Simulation summary

According to HSE06 ΔSCF on r2SCAN+rVV10 geometries, a surface Zr atom (bonded to 7 O; 1.6 Å below the adsorbate-free surface's top heavy atom) beside intact adsorbed acetone on hydroxylated m-ZrO2(-111) slab with 4.5 bridge-bonded OH per nm² of surface (adsorbate coverage of 0.75 per nm²) (remark: its lab check passed, but had no case like this; its calibration, in a metal, may not carry over; a bond of the surface opens; less sure for a transition metal in a compound) has an EB(Zr 3d5/2) (adsorbate-free surface E_vac = 0, calibrated to one experimental line) of 185.86 eV.